Computed values

hybrid DFT (HSE06) predicts that Rh on Zr's site in monoclinic ZrO2 in P21/c (charge -2, spin 1/2, about C1 symmetry) (remark: this charge is never the stable one) has a N↑ − N↓ summed over all O atoms of 0.16 electrons, a N↑ − N↓ summed over all Rh atoms of 0.82 electrons and a N↑ − N↓ summed over all Zr atoms of 0.02 electrons.